DFT results

crystal, space group, system, theory, remark, result
CaY3, P63/mmc, "(10-10) surface, slab: large", r²SCAN, -, r²SCAN ΔE_ads(H) -1.10 eV
Zr₃Ga, "P4₂/n, #86", -, r²SCAN, the magnetic order is undecided, "maximum atomic magnetic moment μ_max 0.08 μ_B; volume magnetization μ0M 0.04 T; modulus of the electron spin polarization P(EF) 2 %; lowest energy among non-FM spin configurations, referenced to FM 0.0 meV per magnetic atom"
Ag₇Cd₄AuSi₄S₁₆, "I4̄, #82", -, r²SCAN, -, bandgap calculated with spin–orbit coupling (SOC) 1.20 eV
Ba₃SrO₄, "Pm3̄m, #221", -, r²SCAN, -, ρ_calc 5.74 g cm⁻³; energy above the convex hull of competing phases 36 meV per atom; cohesive energy Ec 5.17 eV per atom